Task: estimate the DFT (PBEsol) result for Hf2NbTiCr2N6 (C2).
Answer: net spin moment 0.3 Bohr magnetons per atom

Q: What does DFT (PBEsol) give for ordered TlBr0.6I0.4 (C2/m)?
A: The average electronic part of the relative permittivity is 5.727 and the static refractive index n(0) averaged over directions is 2.393.